Computed values

intermetallic YTi2Co9 in No. 166 / r2SCAN / m(Y): -0.22 Bohr magnetons / m(Ti): -0.90 Bohr magnetons
yttrium cobalt silicide YCoSi3 in No. 107 / r2SCAN (remark: metallic, and in good metals electrons carry most of the heat) / ratio of bulk to shear moduli (K/G): 1.69 / P-wave velocity V_P: 6.87 km s⁻¹ / S-wave velocity V_S: 3.95 km s⁻¹ / average sound velocity: 4.39 km s⁻¹ / Debye temperature θ_D: 524 K / κ_L,min: 1.3 W/mK
C12H12N2O3 in No. 2 / HSE06 / calculated energy gap: 2.60 eV
silver hexafluoroantimonate(V) in No. 206 / r2SCAN / rigidity modulus: 12.6 GPa / modulus of elasticity in tension: 33.8 GPa / Poisson ratio: 0.34 / density ρ: 4.97 g/cm^3 / B: 35.7 GPa / universal anisotropy factor A_U: 0.01 [lab value: density 4.75 g/cm³ (KSbF6 type, cubic, pycnometry)]